{"formula": "gas-phase dissociation Ta(NtBu)Br⁺ → TaBr + NtBu⁺ (rearranged)", "xc": "ωB97M-V//ωB97X-D3(BJ)", "remark": "not checked against measurements; includes a large, rough spin-orbit shift; a ground state's spin is unsure", "ΔE_diss(0 K) [eV]": 4.89}